Simulation summary

| crystal | symmetry | system | theory | remark | result |
|---|---|---|---|---|---|
| phi-AgIn2 | I4/mcm | - | OFR2 | - | mean density of states in a window of roughly ±0.4 eV centred on E$_{F}$ 0.400 states/eV per atom |
| Ga$_{2}$Nb$_{5}$Sb | I4/mcm | neutral niobium vacancy (11-fold site), calculated in a cell of 32 atoms | HSE06 | - | mean density of states in a window of roughly ±0.4 eV centred on E$_{F}$ 0.364 states/eV per atom |
| rock-salt GaTe | Fm$\bar{3}$m | bromine dopant on a tellurium site, substituted fraction x = 1/27 | PBEsol+D3(BJ) | doubtful | mean density of states in a window of roughly ±0.4 eV centred on E$_{F}$ 0.472 states/eV per atom |
| ordered YTe$_{0.5}$S$_{0.5}$ | R3m | iodine dopant on a tellurium site, substituted fraction x = 1/13 | HSE06 | doubtful: the average over energy may be far from the value at the Fermi level itself, and can even change the other way | mean density of states in a window of roughly ±0.4 eV centred on E$_{F}$ 0.316 states/eV per atom |
| HfPd9Sn2 | P4/mmm | Sb substituting for Sn, 1 in 4 | r²SCAN+D3(BJ)-ATM | - | mean density of states in a window of roughly ±0.4 eV centred on E$_{F}$ 0.254 states/eV per atom |
| Sr2Au3Ga6 | P31m | neutral Au interstitial, 33-atom cell | LDA | - | mean density of states in a window of roughly ±0.4 eV centred on E$_{F}$ 0.404 states/eV per atom |
| AlCuRhTi | F$\bar{4}$3m | neutral titanium vacancy, calculated in a cell of 32 atoms | PBEsol | - | mean density of states in a window of roughly ±0.4 eV centred on E$_{F}$ 0.715 states/eV per atom |
| ZnRh$_{2}$Y$_{2}$ | Immm | aluminum dopant on a zinc site, 25% Al-doped | HSE06 | - | mean density of states in a window of roughly ±0.4 eV centred on E$_{F}$ 0.380 states/eV per atom |
| PbIr | Cmcm | - | r2SCAN | - | mean density of states in a window of roughly ±0.4 eV centred on E$_{F}$ 0.544 states/eV per atom |
| V$_{4}$MoSSe$_{9}$ | R3m | neutral selenium vacancy (site 3 of 9), calculated in a cell of 45 atoms | r²SCAN+D3(BJ) | - | mean density of states in a window of roughly ±0.4 eV centred on E$_{F}$ 0.209 states/eV per atom; spin polarization near the Fermi level 21.12 %; M$_{tot}$ per cell 14.01 Bohr magnetons; largest local magnetic moment (spin contribution) 1.811 Bohr magnetons |
| AlY$_{3}$N | Pm$\bar{3}$m | tin dopant on an aluminum site, substituted fraction x = 1/8 | r2SCAN | - | mean density of states in a window of roughly ±0.4 eV centred on E$_{F}$ 0.412 states/eV per atom |
| PtZr$_{6}$Sb$_{2}$ | P31m | gallium dopant on an antimony site, substituted fraction x = 1/12 | PBEsol | - | mean density of states in a window of roughly ±0.4 eV centred on E$_{F}$ 0.771 states/eV per atom |
| ordered Zr$_{1.5}$Ti$_{0.5}$Ge | Fmm2 | - | PBEsol | - | mean density of states in a window of roughly ±0.4 eV centred on E$_{F}$ 0.643 states/eV per atom; enthalpy of mixing ΔH$_{mix}$ from the I4/mcm end members Zr$_{2}$Ge and Ti$_{2}$Ge 29.99 meV per atom |
| CoIrMn$_{6}$ | P$\bar{6}$m2 | - | TASK | - | mean density of states in a window of roughly ±0.4 eV centred on E$_{F}$ 1.019 states/eV per atom |
| 2H-TaS2 | P63/mmc | Mg substituting for Ta, 1 in 8 | optB88-vdW | doubtful: the cells may differ in a second way, such as a distortion that only some of them made, so their differences needn't come from the stated change | mean density of states in a window of roughly ±0.4 eV centred on E$_{F}$ 0.554 states/eV per atom |
| MoZrSi$_{4}$C$_{6}$ | Pmm2 | scandium dopant on a zirconium site, substituted fraction x = 1/4 | r²SCAN+rVV10 | - | mean density of states in a window of roughly ±0.4 eV centred on E$_{F}$ 0.192 states/eV per atom |
| Mo$_{4}$TaCN$_{4}$ | P3m1 | phosphorus dopant on a carbon site, substituted fraction x = 1/4 | SOGGA | - | mean density of states in a window of roughly ±0.4 eV centred on E$_{F}$ 0.425 states/eV per atom |
| Au4Ga3Sn3 | P3m1 | neutral Au vacancy (site 1 of 4), 40-atom cell | rVV10 | - | mean density of states in a window of roughly ±0.4 eV centred on E$_{F}$ 0.377 states/eV per atom |
| δ-Ni$_{2}$Al$_{3}$ | P$\bar{3}$m1 | - | HSE12 | - | mean density of states in a window of roughly ±0.4 eV centred on E$_{F}$ 0.181 states/eV per atom |
| Pt$_{4}$V$_{3}$Ta | Fmm2 | - | HSEsol | - | mean density of states in a window of roughly ±0.4 eV centred on E$_{F}$ 0.603 states/eV per atom; enthalpy of mixing ΔH$_{mix}$ from the Pmma end members VPt and TaPt -13.49 meV per atom |
| Al$_{5}$Zn | P2/m | - | PBEsol | - | mean density of states in a window of roughly ±0.4 eV centred on E$_{F}$ 0.365 states/eV per atom |
| Cr$_{23}$C$_{6}$ | Fm$\bar{3}$m | manganese dopant on a chromium site (3-fold site), substituted fraction x = 1/23 | r2SCAN | - | mean density of states in a window of roughly ±0.4 eV centred on E$_{F}$ 0.810 states/eV per atom |
| Zn$_{6}$CaSr$_{5}$ | C2/m | - | HSE06 | - | mean density of states in a window of roughly ±0.4 eV centred on E$_{F}$ 0.620 states/eV per atom |
| V$_{2}$Ta | P6$_{3}$/mmc | neutral vanadium vacancy (6-fold site), calculated in a cell of 36 atoms | HSE06 | - | mean density of states in a window of roughly ±0.4 eV centred on E$_{F}$ 0.732 states/eV per atom |
| Ni$_{4}$Ti$_{3}$ | R$\bar{3}$ | chromium dopant on a titanium site, substituted fraction x = 1/12 | r²SCAN+rVV10 | - | mean density of states in a window of roughly ±0.4 eV centred on E$_{F}$ 0.757 states/eV per atom; spin polarization near the Fermi level 0.73 %; M$_{tot}$ per cell 3.216 Bohr magnetons; largest local magnetic moment (spin contribution) 3.047 Bohr magnetons |
| TiSb$_{2}$P$_{2}$ | Amm2 | - | PBEsol | - | mean density of states in a window of roughly ±0.4 eV centred on E$_{F}$ 0.474 states/eV per atom; arithmetic mean of the Voigt and Reuss shear moduli 36.40 GPa; isotropic Young's modulus in the Voigt–Reuss–Hill (VRH) scheme 94.47 GPa; highest phonon frequency at q = 0 for the cell used in the calculation 333.5 cm-1; Hill-averaged Poisson ratio 0.298; longitudinal sound velocity v$_{l}$ (polycrystalline) 4.744 km s⁻¹ |
| Sn$_{2}$Ag$_{2}$Au$_{3}$ | C2/m | indium dopant on a silver site, substituted fraction x = 1/8 | N12 | - | mean density of states in a window of roughly ±0.4 eV centred on E$_{F}$ 0.309 states/eV per atom |
| Mo$_{6}$W$_{3}$Nb | P2$_{1}$/m | - | PBEsol | - | mean density of states in a window of roughly ±0.4 eV centred on E$_{F}$ 0.532 states/eV per atom; arithmetic mean of the Voigt and Reuss shear moduli 128.1 GPa; isotropic Young's modulus in the Voigt–Reuss–Hill (VRH) scheme 333.7 GPa; Hill-averaged Poisson ratio 0.303; longitudinal sound velocity v$_{l}$ (polycrystalline) 5.910 km s⁻¹; speed of sound (shear waves, polycrystal) 3.142 km s⁻¹ |
| InAgScY | F$\bar{4}$3m | neutral silver vacancy, calculated in a cell of 32 atoms | r²SCAN+SOC | - | mean density of states in a window of roughly ±0.4 eV centred on E$_{F}$ 0.736 states/eV per atom |
| NiHf$_{4}$Si | P4/mcc | - | r2SCAN | - | mean density of states in a window of roughly ±0.4 eV centred on E$_{F}$ 0.884 states/eV per atom |
| Ti$_{2}$WSiC$_{4}$ | Pm | neutral silicon interstitial, calculated in a cell of 32 atoms | r2SCAN | - | mean density of states in a window of roughly ±0.4 eV centred on E$_{F}$ 0.340 states/eV per atom |
| Ta2NbMoCo12 | C2 | neutral Co vacancy (site 3 of 6), 32-atom cell | r2SCAN | - | mean density of states in a window of roughly ±0.4 eV centred on E$_{F}$ 0.889 states/eV per atom |